Computed values

r2SCAN+rVV10 predicts that AgNi3As3 [Pmmn, No. 59] has a net magnetic moment μ of 0.00 Bohr magnetons per atom.

DFT (r2SCAN) predicts that GaCuSi2 [Cmmm, No. 65] has an atomic volume of 16.9 Å3/atom.

r2SCAN+rVV10 predicts that InMgLaTe4 [I-4, No. 82] has a calculated min. direct gap of 1.26 eV.

optB86b-vdW predicts that Cu3Ti8Te [C2/m, No. 12] has an atomic volume of 16.0 Å3/atom.